## AgGaCr2O8 [P-3]
DFT (r2SCAN) results
hole effective mass in the ab plane: 14 m_0
hole effective mass along c: 8.0 m_0

## monoclinic intermetallic Zr2PdPtSn2 [Pm, No. 6]
DFT (r2SCAN) results
m*_h,b: 0.79 m_0
hole eff. mass (2° from a): 0.80 m_0
hole mass 2° off the ab-plane normal: 0.87 m_0

## monoclinic KCaNiCl6 (potassium calcium nickel chloride) [C2, No. 5]
r2SCAN+U+rVV10 results
hole effective mass at 14° from [10−1]: 18 m_0
hole effective mass at 16° from [101]: 38 m_0
m*_h,b: 41 m_0

## orthorhombic ordered Mg0.5Hg0.5Se [Pmn21, No. 31]
r2SCAN+rVV10 results
a-axis hole effective mass: 0.21 m_0
hole effective mass along c: 1.4 m_0
m*_h,b: 2.7 m_0

## monoclinic C5H3CuN5O2 [C2/c, No. 15]
r2SCAN+rVV10 results
a-axis hole effective mass: 7.3 m_0

## tetragonal AuGaI4 (gold gallium iodide) [I-4, No. 82]
r2SCAN+rVV10 results
hole effective mass in the ab plane: 1.3 m_0
hole effective mass along c: 1.3 m_0

## orthorhombic Sr2GeS4 [Pnma, No. 62]
r2SCAN+rVV10 results
m*_h,b: 0.38 m_0
hole effective mass along c: 2.5 m_0
a-axis hole effective mass: 5.8 m_0

## monoclinic NaLiSnO3 (sodium lithium tin oxide) [C2/m, No. 12]
DFT (r2SCAN) results
m*_h,b: 4.9 m_0
hole eff. mass (12° from a): 5.1 m_0
hole mass 12° off the ab-plane normal: 9.3 m_0

## monoclinic Rb3ScNp2Te6 (rubidium scandium neptunium telluride) [C2/m, No. 12]
r2SCAN+rVV10 results
hole eff. mass (9° from a): 0.31 m_0
m*_h,b: 1.6 m_0
hole mass 9° off the ab-plane normal: 1.7 m_0

## trigonal ordered Cs1.5Rb0.5WS4 [P-3m1, No. 164]
r2SCAN+rVV10 results
hole effective mass in the ab plane: 2.6 m_0
hole effective mass along c: 9.3 m_0

## triclinic Cr8O21 (chromium oxide) [P-1, No. 2]
r2SCAN+U results
m*_h,b: 9.7 m_0

## orthorhombic Sr2YCu2NiO7 [Ima2, No. 46]
r2SCAN+U results
m*_h,b: 0.40 m_0
hole effective mass along c: 0.49 m_0